Computed values

* tetragonal Mn1 Pd9 Te2 in P4/mmm, No. 123: r²SCAN energy of formation -0.2 eV per atom
* Na4Co7O14 in P-6: r²SCAN+U shifted to the HSE06 gap theoretical onset above band gap 0.16 eV, onset of direct absorption at 10 per μm 2.69 eV, direct absorption at 589 nm 0.00 per μm, efficiency of an ideal solar cell 0.5 μm thick by direct absorption 12.3 %
* orthorhombic Ba1 Bi1 Sn1 in Immm, No. 71: r²SCAN+rVV10 resistivity times mean free path along worst axis 36.0 ×10⁻¹⁶ Ω m²
* monoclinic Mn1 Pt1 Rh3 in P21/m, No. 11: r²SCAN states at Fermi level with spin-orbit coupling 1.10 per eV per atom, cohesive energy with spin-orbit coupling 5.05 eV/atom
* Ba7Mg2Au2 in Cmmm: r²SCAN magnetisation 0.004 T, spin polarisation at Fermi level 11 %
* monoclinic Cr1 F4 In1 in C2/c, No. 15: HSE theoretical band gap 2.0 eV
* tetragonal Ba2 O6 W1 Y1 in P42/m, No. 84: r²SCAN+U mean Bader charge (Ba) 1.58 e, mean Bader charge (Y) 2.20 e, mean Bader charge (W) 2.87 e, mean Bader charge (O) -1.37 e
* orthorhombic Ac1 Ag1 Mg2 in Cmcm, No. 63: r²SCAN field gradient Vzz (Ag) 11.3 ×10²¹ V/m², field gradient's asymmetry (Ag) 0.11
* monoclinic Mg1 O8 S2 Sn1 in C2/m, No. 12: r²SCAN hydrostatic bulk modulus 53.9 GPa
* hexagonal Ho1 Zn5 in P63/mmc, No. 194: r²SCAN resistivity times mean free path along worst axis 29.2 ×10⁻¹⁶ Ω m²
* triclinic C7H10N6O8S in P-1, No. 2: HSE theoretical band gap 2.6 eV
* Ba3Ni2Sb4 in C2/m: r²SCAN+rVV10 elastic constant (C44) 24.6 GPa, elastic constant (C55) 20.4 GPa, elastic constant (C66) 18.9 GPa, elastic constant (C15) 9.1 GPa, elastic constant (C25) 6.5 GPa, elastic constant (C35) 12.6 GPa
* orthorhombic Cm3SbO7 in Cmcm, No. 63: HSE theoretical band gap 3.5 eV
* cubanite (CuFe2S3) in Pnma: r²SCAN mean Bader basin volume (Cu) 13.5 Å³, mean Bader basin volume (Fe) 12.1 Å³, mean Bader basin volume (S) 24.2 Å³
* rhombohedral Ca1 Sn2 in R-3m, No. 166: r²SCAN states at Fermi level with spin-orbit coupling 0.17 per eV per atom
* orthorhombic Hf2 Ni1 Rh5 in Pbam, No. 55: r²SCAN field gradient Vzz (Hf) 0.85 ×10²¹ V/m², field gradient's asymmetry (Hf) 0.21, quadrupole coupling size (Hf) 69.0 MHz, highest NQR line (Hf) 14.7 MHz